Calculated properties

Calculations on PtSnS$_4$ (C2/m) with r2SCAN+rVV10 yield a highest phonon frequency ω$_{max}$ of 345 cm^-1, an average phonon wavenumber of 235 cm^-1, a first-moment Debye temperature of 452 K, a width of the largest phonon bandgap of 26 cm^-1, a ZPE of 43.8 meV atom⁻¹ and a constant-volume specific heat (Cv, 298 K) of 0.300 J/(g K).

Calculations on Zn$_2$AlCr$_3$Se$_8$ (R$\bar{3}$m) with r2SCAN meta-GGA yield a highest phonon frequency ω$_{max}$ of 350 cm^-1, a frequency of the uppermost LO branch as q → 0 of 345 cm^-1, an average phonon wavenumber of 181 cm^-1, a first-moment Debye temperature of 347 K, a width of the largest phonon bandgap of 0 cm^-1 and a ZPE of 33.7 meV atom⁻¹.

Calculations on PdF$_3$ (palladium trifluoride) (P321) with r2SCAN meta-GGA (remark: may be too low, without LO-TO splitting) yield a highest phonon frequency ω$_{max}$ of 571 cm^-1.

With r2SCAN meta-GGA, we obtain for Na$_2$Er$_2$B$_2$TeO$_{10}$ (P2$_1$/c) a highest phonon frequency ω$_{max}$ of 1473 cm^-1, a frequency of the uppermost LO branch as q → 0 of 1468 cm^-1, an average phonon wavenumber of 443 cm^-1, a first-moment Debye temperature of 849 K, a width of the largest phonon bandgap of 213 cm^-1 and a ZPE of 82.3 meV atom⁻¹.

Calculations on Sm$_2$O$_2$S (samarium oxysulfide) (P$\bar{3}$m1) with r2SCAN meta-GGA yield a highest phonon frequency ω$_{max}$ of 545 cm^-1, a frequency of the uppermost LO branch as q → 0 of 544 cm^-1, an average phonon wavenumber of 265 cm^-1, a first-moment Debye temperature of 508 K, a width of the largest phonon bandgap of 0 cm^-1 and a ZPE of 49.2 meV atom⁻¹.

With r2SCAN meta-GGA, we obtain for Ca$_2$BiSbO$_6$ (R3) a highest phonon frequency ω$_{max}$ of 667 cm^-1, a frequency of the uppermost LO branch as q → 0 of 662 cm^-1, an average phonon wavenumber of 308 cm^-1, a first-moment Debye temperature of 592 K, a width of the largest phonon bandgap of 40 cm^-1 and a ZPE of 57.4 meV atom⁻¹.

Calculations on Hg$_2$GeSiP$_4$ (I$\bar{4}$) with r2SCAN meta-GGA yield a highest phonon frequency ω$_{max}$ of 472 cm^-1, a frequency of the uppermost LO branch as q → 0 of 472 cm^-1, an average phonon wavenumber of 232 cm^-1, a first-moment Debye temperature of 445 K, a width of the largest phonon bandgap of 61 cm^-1 and a ZPE of 43.2 meV atom⁻¹.

With r2SCAN+U, we obtain for Cr2MoF8 (C2/m) (remark: has imaginary modes; may be too low, without LO-TO splitting) a highest phonon frequency ω$_{max}$ of 662 cm^-1.

Calculations on CoRhAsO$_6$ (P$\bar{3}$1c) with r2SCAN+U (remark: may be too low, without LO-TO splitting) yield a highest phonon frequency ω$_{max}$ of 692 cm^-1.

With r2SCAN meta-GGA, we obtain for CaGe(SO4)3 (R3c) a highest phonon frequency ω$_{max}$ of 1378 cm^-1, an average phonon wavenumber of 521 cm^-1, a first-moment Debye temperature of 999 K, a width of the largest phonon bandgap of 165 cm^-1, a ZPE of 96.8 meV atom⁻¹ and a constant-volume specific heat (Cv, 298 K) of 0.668 J/(g K).

Calculations on Rb2NaCo(CN)6 (P21/c) with r2SCAN meta-GGA yield a highest phonon frequency ω$_{max}$ of 2214 cm^-1, an average phonon wavenumber of 505 cm^-1, a first-moment Debye temperature of 969 K, a width of the largest phonon bandgap of 1584 cm^-1, a ZPE of 93.9 meV atom⁻¹ and a constant-volume specific heat (Cv, 298 K) of 0.718 J/(g K).

Calculations on GaTe (gallium telluride) (R$\bar{3}$m) with r2SCAN+rVV10 yield a highest phonon frequency ω$_{max}$ of 290 cm^-1, an average phonon wavenumber of 135 cm^-1, a first-moment Debye temperature of 258 K, a width of the largest phonon bandgap of 78 cm^-1, a ZPE of 25.0 meV atom⁻¹ and a constant-volume specific heat (Cv, 298 K) of 0.242 J/(g K). In the lab, GaTe (monoclinic, C2/m) shows a Debye temperature of 158 K.

Calculations on C$_6$H$_8$CdN$_{10}$O$_2$ (Fdd2) with r2SCAN+rVV10 yield a highest phonon frequency ω$_{max}$ of 3157 cm^-1, a frequency of the uppermost LO branch as q → 0 of 3157 cm^-1, an average phonon wavenumber of 993 cm^-1, a first-moment Debye temperature of 1905 K, a width of the largest phonon bandgap of 1313 cm^-1 and a ZPE of 184.7 meV atom⁻¹.

With r2SCAN+rVV10, we obtain for Bi$_4$SeS$_5$ (C2/m) a highest phonon frequency ω$_{max}$ of 293 cm^-1 and a frequency of the uppermost LO branch as q → 0 of 287 cm^-1.

With r2SCAN+U, we obtain for sarcopside-type cobalt(II) phosphate a highest phonon frequency ω$_{max}$ of 1145 cm^-1, a frequency of the uppermost LO branch as q → 0 of 1145 cm^-1, an average phonon wavenumber of 459 cm^-1, a first-moment Debye temperature of 881 K, a width of the largest phonon bandgap of 252 cm^-1 and a ZPE of 85.5 meV atom⁻¹.

With r2SCAN meta-GGA, we obtain for Ag$_2$BeGeO$_4$ (I$\bar{4}$) a highest phonon frequency ω$_{max}$ of 849 cm^-1, a frequency of the uppermost LO branch as q → 0 of 849 cm^-1, an average phonon wavenumber of 363 cm^-1, a first-moment Debye temperature of 696 K, a width of the largest phonon bandgap of 125 cm^-1 and a ZPE of 67.5 meV atom⁻¹.

With r2SCAN meta-GGA, we obtain for MoO$_3$ (molybdenum(VI) oxide) (Pc) a highest phonon frequency ω$_{max}$ of 1025 cm^-1, a frequency of the uppermost LO branch as q → 0 of 1025 cm^-1, an average phonon wavenumber of 409 cm^-1, a first-moment Debye temperature of 785 K, a width of the largest phonon bandgap of 239 cm^-1 and a ZPE of 76.1 meV atom⁻¹. In experiments on MoO3 (Pnma), the Debye temperature is 340 K (calorimetric, specific heat).

With r2SCAN meta-GGA, we obtain for Na$_4$P$_2$S$_6$ (sodium hexathiohypodiphosphate) (C2/m) a highest phonon frequency ω$_{max}$ of 612 cm^-1, a frequency of the uppermost LO branch as q → 0 of 611 cm^-1, an average phonon wavenumber of 232 cm^-1, a first-moment Debye temperature of 446 K, a width of the largest phonon bandgap of 87 cm^-1 and a ZPE of 43.2 meV atom⁻¹.

Calculations on VSe4 (C2/c) with r2SCAN+rVV10 (remark: may be too low, without LO-TO splitting) yield a highest phonon frequency ω$_{max}$ of 343 cm^-1.

Calculations on AgIrF$_5$ (C2/c) with r2SCAN meta-GGA yield a highest phonon frequency ω$_{max}$ of 615 cm^-1, a frequency of the uppermost LO branch as q → 0 of 600 cm^-1, an average phonon wavenumber of 266 cm^-1, a first-moment Debye temperature of 510 K, a width of the largest phonon bandgap of 65 cm^-1 and a ZPE of 49.4 meV atom⁻¹.

With r2SCAN+rVV10, we obtain for RbSc$_5$Te$_8$ (C2/m) a highest phonon frequency ω$_{max}$ of 274 cm^-1, a frequency of the uppermost LO branch as q → 0 of 274 cm^-1, an average phonon wavenumber of 127 cm^-1, a first-moment Debye temperature of 244 K, a width of the largest phonon bandgap of 20 cm^-1 and a ZPE of 23.7 meV atom⁻¹.

Calculations on BaTe3 (P-421m) with r2SCAN+rVV10 yield a highest phonon frequency ω$_{max}$ of 167 cm^-1, a frequency of the uppermost LO branch as q → 0 of 167 cm^-1, an average phonon wavenumber of 85 cm^-1, a first-moment Debye temperature of 163 K, a width of the largest phonon bandgap of 30 cm^-1 and a ZPE of 15.8 meV atom⁻¹.

With r2SCAN meta-GGA, we obtain for double perovskite LiNd$_2$OsO$_6$ a highest phonon frequency ω$_{max}$ of 707 cm^-1, an average phonon wavenumber of 333 cm^-1, a first-moment Debye temperature of 638 K, a width of the largest phonon bandgap of 21 cm^-1, a ZPE of 61.9 meV atom⁻¹ and a constant-volume specific heat (Cv, 298 K) of 0.338 J/(g K).

Calculations on Ba$_2$MoO$_5$ (Pna2$_1$) with r2SCAN meta-GGA yield a highest phonon frequency ω$_{max}$ of 833 cm^-1, a frequency of the uppermost LO branch as q → 0 of 833 cm^-1, an average phonon wavenumber of 305 cm^-1, a first-moment Debye temperature of 586 K, a width of the largest phonon bandgap of 54 cm^-1 and a ZPE of 56.8 meV atom⁻¹.

Calculations on ZnB2O4 (zinc metaborate) (C2/c) with r2SCAN meta-GGA yield a highest phonon frequency ω$_{max}$ of 1265 cm^-1, a frequency of the uppermost LO branch as q → 0 of 1265 cm^-1, an average phonon wavenumber of 599 cm^-1, a first-moment Debye temperature of 1150 K, a width of the largest phonon bandgap of 0 cm^-1 and a ZPE of 111.5 meV atom⁻¹.

Calculations on NbSb$_2$ (niobium diantimonide) (C2/m) with r2SCAN meta-GGA (remark: may be too low, without LO-TO splitting) yield a highest phonon frequency ω$_{max}$ of 245 cm^-1.

Calculations on Zn$_2$Al$_3$CrO$_8$ (R$\bar{3}$m) with r2SCAN+U yield a highest phonon frequency ω$_{max}$ of 800 cm^-1, a frequency of the uppermost LO branch as q → 0 of 789 cm^-1, an average phonon wavenumber of 440 cm^-1, a first-moment Debye temperature of 845 K, a width of the largest phonon bandgap of 0 cm^-1 and a ZPE of 81.9 meV atom⁻¹.

With r2SCAN+rVV10, we obtain for Ba$_6$PdSe$_5$ (C2/m) a highest phonon frequency ω$_{max}$ of 168 cm^-1, a frequency of the uppermost LO branch as q → 0 of 168 cm^-1, an average phonon wavenumber of 93 cm^-1, a first-moment Debye temperature of 178 K, a width of the largest phonon bandgap of 0 cm^-1 and a ZPE of 17.3 meV atom⁻¹.

Calculations on ScAlSe3 (Pnma) with r2SCAN+rVV10 yield a highest phonon frequency ω$_{max}$ of 414 cm^-1, an average phonon wavenumber of 191 cm^-1, a first-moment Debye temperature of 367 K, a width of the largest phonon bandgap of 25 cm^-1, a ZPE of 35.5 meV atom⁻¹ and a constant-volume specific heat (Cv, 298 K) of 0.370 J/(g K).

With r2SCAN meta-GGA, we obtain for ZnSiF6 (R-3) a highest phonon frequency ω$_{max}$ of 851 cm^-1, a frequency of the uppermost LO branch as q → 0 of 850 cm^-1, an average phonon wavenumber of 367 cm^-1, a first-moment Debye temperature of 704 K, a width of the largest phonon bandgap of 92 cm^-1 and a ZPE of 68.3 meV atom⁻¹.

Calculations on YbAuIn (P-62m) with r2SCAN meta-GGA yield a highest phonon frequency ω$_{max}$ of 157 cm^-1, an average phonon wavenumber of 87 cm^-1, a first-moment Debye temperature of 168 K, a width of the largest phonon bandgap of 0 cm^-1, a ZPE of 16.3 meV atom⁻¹ and a constant-volume specific heat (Cv, 298 K) of 0.152 J/(g K).

With r2SCAN meta-GGA, we obtain for rocksalt lanthanum nitride (Fm$\bar{3}$m) (remark: has imaginary modes; may be too low, without LO-TO splitting) a highest phonon frequency ω$_{max}$ of 511 cm^-1.